compound & space group & system & functional & remark & result \\
\hline
Cu$_{2}$ZnSiTeS$_{3}$ & Cm, no. 8 & V$_\text{Cu}$ & r2SCAN with HSE06 band edges & - & (−1/0) CTL above the VBM 0.11 eV; (−1/0) CTL below the CBM 1.74 eV \\
Ag$_{2}$CdSnSe$_{2}$S$_{2}$ & Fmm2, no. 42 & V$_\text{Cd}$ & r2SCAN+rVV10 with HSE06 band edges & - & (−1/0) CTL above the VBM 0.25 eV; (−1/0) CTL below the CBM 0.65 eV; (−2/−1) CTL above the VBM 0.30 eV; (−2/−1) CTL below the CBM 0.61 eV \\
BiSnBS$_{4}$ & P2$_{1}$, no. 4 & H$_\text{i}$ & r2SCAN+rVV10 with HSE06 band edges & - & (−1/+1) CTL above the VBM 1.13 eV; (−1/+1) CTL below the CBM 0.92 eV \\
Bi$_{2}$WO$_{6}$ & Pca2$_{1}$, no. 29 & W$_\text{Bi}$, Wyckoff site 4a, x = 0.02, y = 0.58, z = 0.49 & HSE06 & - & (+2/+3) CTL above the VBM 2.57 eV; (+2/+3) CTL below the CBM 0.79 eV \\
Cs$_{5}$BiMo$_{4}$O$_{16}$ & C2/c, no. 15 & Bi$_\text{Cs}$, 4e site (0, 0.06, 0.25) & HSE06 & further charges may be stable & (+2/+4) CTL above the VBM 0.92 eV; (+2/+4) CTL below the CBM 3.95 eV; (+1/+2) CTL above the VBM 3.43 eV; (+1/+2) CTL below the CBM 1.44 eV; (0/+1) CTL above the VBM 3.81 eV; (0/+1) CTL below the CBM 1.06 eV \\
Cu$_{2}$SiSe$_{3}$ & Cc, no. 9 & Se$_\text{i}$ & HSE06 & further charges may be stable & (−2/0) CTL above the VBM 1.21 eV; (−2/0) CTL below the CBM 0.18 eV \\
C$_{22}$H$_{24}$N$_{4}$O$_{4}$Zn & P$\bar{1}$, no. 2 & V$_\text{H}$, Wyck. 2i, x/a = 0.35, y/b = 0.5, z/c = 0.93 & r2SCAN+rVV10 with HSE06 band edges & - & (0/+1) CTL above the VBM 1.93 eV; (0/+1) CTL below the CBM 0.94 eV; (−1/0) CTL above the VBM 2.62 eV; (−1/0) CTL below the CBM 0.24 eV \\
CsSm(CO3)2 & C2/c & Sm on Cs's site & DD-RSH-CAM & further charges may be stable; 4f levels left out & (0/+2) CTL above the VBM 5.82 eV; (0/+2) CTL below the CBM 2.97 eV \\
NaPO$_{3}$ & P$\bar{1}$, no. 2 & Cu$_\text{i}$ & HSE06 & - & (+1/+2) CTL above the VBM 1.62 eV; (+1/+2) CTL below the CBM 5.58 eV; (−1/+1) CTL above the VBM 5.06 eV; (−1/+1) CTL below the CBM 2.14 eV \\
double perovskite Ba$_{2}$ScTaO$_{6}$ & Fm$\bar{3}$m, no. 225 & N$_\text{O}$ & HSE06 & - & (0/+1) CTL above the VBM 1.42 eV; (0/+1) CTL below the CBM 3.24 eV; (−1/0) CTL above the VBM 1.79 eV; (−1/0) CTL below the CBM 2.87 eV \\
Te$_{2}$SeO$_{7}$ & Pmn2$_{1}$, no. 31 & Al$_\text{Te}$ & HSE06 & - & (−3/−1) CTL above the VBM 2.28 eV; (−3/−1) CTL below the CBM 2.27 eV \\
Ti3O3N2 & Cmcm & C on N's site & r2SCAN with HSE06 band edges & further charges may be stable & (−1/+3) CTL above the VBM 1.44 eV; (−1/+3) CTL below the CBM 1.30 eV \\
Sr6ScAl(BO3)6 & R-3 & Li on Sr's site & r2SCAN with HSE06 band edges & further charges may be stable & (−1/0) CTL above the VBM 1.61 eV; (−1/0) CTL below the CBM 5.28 eV \\
AgVO$_{3}$·H$_{2}$O & Pnma, no. 62 & N$_\text{O}$, Wyck. 4c, x/a = 0.12, y/b = 0.25, z/c = 0.95 & r2SCAN+rVV10 with HSE06 band edges & - & (−1/0) CTL above the VBM 1.47 eV; (−1/0) CTL below the CBM 1.87 eV \\
ferroelectric orthorhombic HfO$_{2}$ & - & (Zr$_\text{Hf}$–Ta$_\text{Hf}$) defect complex & r²SCAN & - & (0/+1) CTL above the VBM 3.95 eV; (−1/0) CTL above the VBM 4.29 eV; (−3/−1) CTL above the VBM 4.45 eV \\
X1-La$_{2}$SiO$_{5}$ & - & Zr$_\text{La}$, 4e site (0.01, 0.12, 0.23) & r2SCAN with HSE06 band edges & - & (0/+1) CTL above the VBM 5.26 eV; (0/+1) CTL below the CBM 0.97 eV; (−1/0) CTL above the VBM 5.60 eV; (−1/0) CTL below the CBM 0.64 eV; (−2/−1) CTL above the VBM 5.82 eV; (−2/−1) CTL below the CBM 0.42 eV \\
LaMg$_{2}$NbN$_{4}$ & Pmn2$_{1}$, no. 31 & Ca$_\text{La}$ & HSE06 & further charges may be stable & (−1/0) CTL above the VBM 0.32 eV; (−1/0) CTL below the CBM 3.18 eV \\
Ba$_{3}$SrZn$_{2}$W$_{2}$O$_{12}$ & R3m, no. 160 & La$_\text{Ba}$, Wyckoff site 3a, x = 0, y = 0, z = 0.5 & HSE06 & further charges may be stable & (0/+1) CTL above the VBM 4.00 eV; (0/+1) CTL below the CBM 0.48 eV \\
HfZrO$_{4}$ & Pc, no. 7 & (Si$_\text{Hf}$–Mg$_\text{Hf}$) defect complex, compositionally ordered alloy & r²SCAN & the host may rearrange around Mg_Hf–Si_Hf(0) & (−2/0) CTL above the VBM 0.84 eV \\
NaZnPO4 & P21/c & Na on Zn's site & HSE06 & further charges may be stable & (−1/0) CTL above the VBM 0.77 eV; (−1/0) CTL below the CBM 5.10 eV \\
MgCdSe$_{2}$ & R3m, no. 160 & V$_\text{Se}$, Wyckoff site 3a, x = 0, y = 0, z = 0.88 & HSE06 & - & (0/+2) CTL above the VBM 1.25 eV; (0/+2) CTL below the CBM 1.06 eV \\
K4Er3ScO8 & R-3m & interstitial H & HSE06 & 4f levels left out & (−1/+1) CTL above the VBM 3.72 eV; (−1/+1) CTL below the CBM 1.78 eV \\
stannite CuZn2GaSe4 & I-42m & Mg on Cu's site & r2SCAN with HSE06 band edges & - & (0/+1) CTL above the VBM 1.78 eV; (0/+1) CTL below the CBM 0.02 eV \\
ZnSc2O4 & Fd-3m & N on O's site & HSE06 & - & (0/+1) CTL above the VBM 1.48 eV; (0/+1) CTL below the CBM 3.40 eV; (−1/0) CTL above the VBM 2.09 eV; (−1/0) CTL below the CBM 2.78 eV \\
K2GeAs2 & Ibam & Ge vacancy & r2SCAN+rVV10 with HSE06 band edges & - & (+1/+2) CTL above the VBM 0.03 eV; (+1/+2) CTL below the CBM 1.54 eV; (0/+1) CTL above the VBM 0.34 eV; (0/+1) CTL below the CBM 1.23 eV \\
cadmoselite (CdSe) & - & Br$_\text{Se}$ & r2SCAN+rVV10 with HSE06 band edges & - & (0/+1) CTL above the VBM 1.57 eV; (0/+1) CTL below the CBM 0.02 eV \\
InNbO$_{4}$ & C2/m, no. 12 & Cl$_\text{O}$, Wyck. 4i, x/a = 0.13, y/b = 0, z/c = 0.99 & HSE06 & - & (0/+1) CTL above the VBM 3.78 eV; (0/+1) CTL below the CBM 1.27 eV \\
AuCl & I4$_{1}$/amd, no. 141 & Se$_\text{Cl}$ & r2SCAN+rVV10 with HSE06 band edges & - & (−1/0) CTL above the VBM 1.11 eV; (−1/0) CTL below the CBM 1.03 eV \\
In3SbSe6 & P21/m & Se vacancy, site 2e at 0.64 0.25 0.06 & HSE06 & further charges may be stable; By its imaginary polar vibration the perfect crystal would distort at 0 K, and these numbers are for the undistorted form & (0/+2) CTL above the VBM 0.59 eV; (0/+2) CTL below the CBM 0.54 eV \\
Zn$_{4}$TeSe$_{3}$ & P$\bar{4}$3m, no. 215 & Te$_\text{Zn}$ & HSE06 & - & (+1/+2) CTL above the VBM 0.41 eV; (+1/+2) CTL below the CBM 1.72 eV; (0/+1) CTL above the VBM 0.71 eV; (0/+1) CTL below the CBM 1.42 eV; (−1/0) CTL above the VBM 1.80 eV; (−1/0) CTL below the CBM 0.33 eV \\
bixbyite In2O3 & Ia-3 & N on O's site next to Zn on In's site & r²SCAN & - & (+3/+4) CTL above the VBM 0.13 eV; (+2/+3) CTL above the VBM 0.31 eV; (+1/+2) CTL above the VBM 1.22 eV; (−1/+1) CTL above the VBM 1.41 eV \\
valentinite (Sb$_{2}$O$_{3}$) & - & H$_\text{i}$ & HSE06 & - & (−1/+1) CTL above the VBM 2.34 eV; (−1/+1) CTL below the CBM 0.85 eV \\